Computed values

| crystal | system | theory | computed E_g [eV] | measured |
|---|---|---|---|---|
| monoclinic zinc diarsenide | r2SCAN-optimized structure | HISS | 1.2 | band gap 0.9 eV (298 K) |